Computed values

| crystal | space group | theory | mean atomic volume [Å^3/atom] |
|---|---|---|---|
| CuAl₂SbO₆ | No. 2 | r2SCAN+rVV10 | 10 |